First-principles data

When monoclinic Nb5TaAsP5 (space group No. 8) (applied [001]–[010] shear of +1.5%) is calculated with DFT (PBE), the density of states within about 0.4 eV of the Fermi level is 0.261 states/eV per atom.

We ran DFT (PBE) on rhombohedral Al2Sc2YN5 (space group No. 166) and found that its energy of formation is -1.46 eV/atom.

When W3AgS3 (space group P63/m) is calculated with GFN1-xTB (tight binding), the lowest optical phonon at the zone centre (negative if imaginary) is 24.32 cm⁻¹.

When 2H-AlP (uniaxially strained by +3% along [1-100], zero transverse strain) is calculated with DFT (PBEsol), the energy relative to the unstrained cell is 8.373 meV/atom and the uniaxial stress, positive in tension is 4.232 GPa.